crystal, symmetry, theory, remark, ΔE_mix vs. F4̄3m CuI and F4̄3m AuI [meV per atom]
CuAuI2, P-4m2, B3LYP, doubtful: it includes the strain energy of another functional's geometry, 6.555